Calculated properties

formula  symmetry  system  theory  remark  result
zinc-blende CdTe  F-43m  In on Cd's site next to a vacancy of Cd, charge -1, atom: Te with 1 In at 2.77 Å and 2 Cd at 2.83 Å, 2.6 Å from the defect  r2SCAN  -  Bader charge of Te (ground state) -0.50 e; change in the Bader charge of Te (from the perfect crystal) 0.10 e
a bilayer of MoSiGeN4 (N-Si-N-Mo-N-Ge-N from the bottom) sliding from AbBcBbA BcCaCcB to AbBcBbA CaAbAaC stacking  -  sites lettered from the bottom, anions in capitals  r2SCAN+rVV10  not checked against measurements  sliding barrier (out of AbBcBbA BcCaCcB stacking) 12.49 meV per unit cell; peak interlayer shear stress (out of AbBcBbA CaAbAaC stacking) 654 MPa
bare α-Al2O3(0001)  -  one impact of a neutral 50 eV Ar atom, incident along the normal, aimed at a point 0.1 Å from the highest Al atom, on a line that passes 0.10 Å from Al at the top and 1.61 Å from O 0.1 Å below the top, slab at 0 K  r2SCAN molecular dynamics  one trajectory, not a mean  greatest depth of the Ar (below the host's highest atom, negative above it) -0.89 Å; closest approach of the projectile to any Al atom 1.31 Å; closest approach of the projectile to any O atom 2.02 Å; greatest recoil energy of any of the slab's Al atoms 38.52 eV; greatest recoil energy of any of the slab's O atoms 2.38 eV
gas-phase dissociation MoOCl(NEtMe) → MoCl(NEtMe) + O  -  -  CCSD(T)//ωB97X-D3(BJ)  not checked against measurements; some of this molecule's thresholds have a large triples correction; a ground state's spin is unsure  bond dissociation energy at 0 K 6.64 eV
ordered Ga₀.₁₂₅Al₀.₈₇₅N  #8  substitutional vanadium impurity at the Al site, ordered-alloy cell, site 4b, N coordination number 4, mean interatomic distance to these N atoms 1.89 Å  r2SCAN with HSE06 band edges  such peaks were too low in GaN; this method missed its lab check on levels  emission peak if radiative (electron capture at charge +1) 1.97 eV
a single Mo adatom on Ta(110) with Mn in a quarter of its top layer  -  -  transition-state theory on PBEsol  not checked against measurements; the clean slab's structure differs between functionals; the added element's arrangement is assumed; the prefactor is assumed, and may be tenfold off  rate per path of exchange with a surface atom (25 °C) 620000 s⁻¹; rate per path of exchange with a surface atom (100 °C) 1.4e+07 s⁻¹; rate per path of exchange with a surface atom (250 °C) 5.3e+08 s⁻¹; rate per path of exchange with a surface atom (400 °C) 3.8e+09 s⁻¹
gas-phase proton-transfer reaction Ti(OH)₂F₂ + H₂O → Ti(OH)₃F + HF  -  -  PBE0-D3(BJ)//ωB97X-D3(BJ)  the same calculation in ωB97M-V missed its lab check on transition metals' reaction enthalpies  reaction enthalpy at 298 K 45.3 kJ/mol
4H-SiC  P63mc  S on C's site next to interstitial C, on the hexagonal site of C, net spin 0 μB at charge +2 and 1 μB at charge +1  DD-r2SCAN  it has rearranged away from the named sites; the pair isn't bound at some charges; such values missed their lab check  vertical emission energy if radiative (electron capture at charge +2) 1.61 eV; vertical photoionization energy (electron release from charge +1) 3.15 eV; vertical emission energy if radiative (hole capture at charge +1) 0.35 eV; vertical photoionization energy (hole release from charge +2) 1.89 eV
2H-MoTe2  P63/mmc  interstitial O  r2SCAN+rVV10 with HSE06 band edges  a lower state may be missing; a charge may not be stable  transition level above valence band (0/-1) 1.19 eV; transition level below conduction band (0/-1) 0.00 eV
ordinary bond between two C atoms close to where SiO₂ meets the polar faces of 4H-SiC (interface model 4)  -  1.1 Å into the 4H-SiC from interface 1, the Si face, (0001), of 4H-SiC against SiO2, total charge 0, reaction: C-C + H2O → C-OH + H-C  r2SCAN+rVV10  one path at one site in one model; not checked against measurements  forward barrier 3.18 eV; reverse barrier 1.93 eV; reaction energy (final less initial state) 1.25 eV
gaseous PtBr4  -  name: platinum tetrabromide  G0W0@ωB97X-D3(BJ)//ωB97X-D3(BJ)  not checked against measurements; a ground state's spin is unsure  binding energy of occupied level 7 (counted from the highest, with levels of like energy grouped) 11.1 eV; binding energy of occupied level 8 (counted from the highest, with levels of like energy grouped) 11.4 eV; binding energy of occupied level 9 (counted from the highest, with levels of like energy grouped) 11.9 eV; binding energy of occupied level 10 (counted from the highest, with levels of like energy grouped) 12.0 eV; binding energy of occupied level 11 (counted from the highest, with levels of like energy grouped) 12.3 eV; binding energy of occupied level 12 (counted from the highest, with levels of like energy grouped) 12.3 eV
initially bare TiN(100), then modified (N replaced by 2 O: 1.4 per nm²)  -  recoil ejection of TiO from the surface, kick along the outward normal to the group TiO as a whole with ligands that it shared with its neighbours, which has 4 Ti-N and 4 O-Ti bonds to the surface and whose Ti lies 2.24 Å below the highest atom, 0.71 nm² cell at 0 K  r2SCAN  not checked against measurements  frozen-atom removal energy (to take neutral TiO far away with every atom frozen) 13.16 eV